First-principles data

We ran r2SCAN+rVV10 on the (100) surface of Mg2Zn3SeS4 (I-4m2) and found that its surface energy is 0.68 J/m². When the Ag26SrF27(1 1 0) surface (Fm-3m, cubic) is calculated with r2SCAN, the surface energy is 0.46 J/m².